First-principles data

CH3C(C)CH2* → CH3C(C)CH* + H* on the Si-terminated TaSi2(10-12) surface by rev-vdW-DF2 (remark: not checked against measurements; the surface itself rearranges) → reaction energy (each species adsorbed separately) -0.38 eV
the reaction SiBr* + H* → HBr* + Si* on Mo(110) by RPBE//rev-vdW-DF2 (remark: not checked against measurements) → reaction energy (each species adsorbed separately) 1.82 eV
gas-phase ion-pair formation e⁻ + HfF3(NMe2) → HfF2(NMe2)⁺ + F⁻ + e⁻ by PBE0-D3(BJ)//ωB97X-D3(BJ) (remark: not checked against measurements) → thermochemical threshold energy at 0 K 10.33 eV
dissociation of adsorbed CH2C(C)C(C)CH2O into adsorbed CH2C(C)C(C)CH2 and O on O-precovered Ru(0001) (11.8 O atoms per nm²), supercell area of 1.02 nm² by r2SCAN+rVV10//rev-vdW-DF2 (remark: not checked against measurements) → reaction energy (each species adsorbed separately) -0.78 eV